DFT results

Q: What does r²SCAN give for the (001) surface of YWN2 (Pnma) (10.4 Å film)?
A: The vacuum work function is 4.26 eV.

Task: estimate the AM05 result for the (110) face of NiAu₄ (I4/m) (4.5 Å film).
Answer: vacuum work function 5.16 eV